Simulation summary

Compound, Symmetry, Case, Functional, Result
Cu2Sb2Th, P-3m1, -, HISS+SOC, lowest ω_opt(Γ) (< 0 if imaginary) 64.25 1/cm
GaIrMg, I4mm, (001)-plane biaxial strain: -1%, PET-OMat-S (machine-learned potential), energy relative to the unstrained structure 1.369 meV/atom; ⟨σ∥⟩ (tension positive) -1.379 GPa